Simulation summary

Compound  Space group  Case  Theory  Remark  Result
Si dangling bond (backed by two O and one Si) with added OH near the interface of SiO2 on Si(111)  -  a-SiO₂ side of interface 1, d = 1.4 Å  HSE06  one site in one model; shallow levels aren't counted; a lower structure may be missing  single stable charge state over the full range of E_F in the Si gap 0.00 e
Si₂H₆* → 2 SiH₃* reaction on the silicon-terminated (111) surface of the C54 polymorph of TiSi₂ carrying 1.7 C₆H₆ nm⁻²  -  1.82 nm² surface supercell  RPBE//rev-vdW-DF2  not checked against measurements; an adsorbed state may be short-lived; it may split as it lands  reaction energy E_rxn, non-interacting separate adsorbates -0.17 eV
C  #227  Al_C–Al_C complex, most favourable atomic arrangement for each defect charge  HSE06  the pair may not be bound  acceptor ionization energy (0/-1) 4.04 eV; pressure derivative of the (0/-1) level position above the valence-band maximum 10 meV/GPa; d[E_C − ε(0/-1)]/dP -4 meV/GPa
HfO₂  #29  La_Hf–Ta_Hf complex, charge +1, spin 1/2, about C1 symmetry, nucleus: Hf with 7 O at 2.03 to 2.28 Å, 4.0 Å from the atom with the most spin  PBEsol on HSE06 geometries  a lower, rearranged state exists; the electron may be partly the host's own; the isotropic part lacks core polarization  Hf-177 isotropic HFCC 7.34 MHz; ¹⁷⁷Hf dipolar HFC A_dip (A∥ = A_iso + 2A_dip) 5.19 MHz